[r²SCAN+SOC] hexagonal Au3Cu(0001) slab (P6_3/mmc), slab thickness = 11.7 Å (remark: doubtful): density of states within about 0.2 eV of the Fermi energy = 0.309 states/eV per atom
[DFT (LDA)] rhombohedral V4Cr(10-11) slab (R-3m), slab thickness = 10.3 Å: density of states within about 0.2 eV of the Fermi energy = 1.290 states/eV per atom
[hybrid DFT (HSE06)] orthorhombic BaAg5Zn2 (Immm): density of states within about 0.2 eV of the Fermi energy = 0.359 states/eV per atom
[HISS+SOC] HfTa3Si2 (Fmm2), (110) surface, 8.8 Å film: density of states within about 0.2 eV of the Fermi energy = 0.431 states/eV per atom
[TM] tetragonal YNbAsO(100) slab (P4/nmm), slab thickness = 5.9 Å: density of states within about 0.2 eV of the Fermi energy = 0.735 states/eV per atom
[BEEF-vdW] monoclinic Ti3Sn2N5(100) slab (C2/m), slab thickness = 20.0 Å: density of states within about 0.2 eV of the Fermi energy = 0.265 states/eV per atom
[MS-PBEl] rhombohedral Ba4Zn2In(10-11) slab (R-3m), slab thickness = 9.8 Å: density of states within about 0.2 eV of the Fermi energy = 0.856 states/eV per atom
[EV93] trigonal BaGa2Ge2(10-11) slab (P-3m1), slab thickness = 6.7 Å: density of states within about 0.2 eV of the Fermi energy = 0.119 states/eV per atom